formula, space group, functional, effective mass of electrons [m_0]
C12H12O3S, P-1, r2SCAN+rVV10, 4.70
Li2Dy2ZrS6, C2/m, r2SCAN, 0.61
ordered Ba0.25Sr0.75S, #65, r2SCAN+rVV10, 0.45
aluminum bismuth phosphide Al2BiP, #122, r2SCAN+rVV10, 0.35
GaGeAsSe, P3m1, r2SCAN+rVV10, 0.26
CaKSbI6, #149, r2SCAN+rVV10, 1.10
lithium bismuth rhodium oxide Li4BiRhO6, #5, r2SCAN, 1.10
potassium silver protactinium selenide KAgPaSe3, #63, r2SCAN+rVV10, 6.00
sodium aluminum fluoride Na3AlF7, #2, r2SCAN, 34.00
C9H14O2, #4, r2SCAN+rVV10, 7.30
PdLaSbO6, #149, r2SCAN, 2.40
lithium strontium hexafluoroaluminate, #14, r2SCAN, 0.59
strontium bismuth titanium oxide SrBi7Ti6O24, #1, r2SCAN, 2.70
lithium cadmium iron fluoride Li2CdFeF6, #1, r2SCAN+U, 0.58
barium cobalt nitride Ba2CoN2, #12, r2SCAN, 0.95
SnBr4, P21/c, r2SCAN+rVV10, 0.80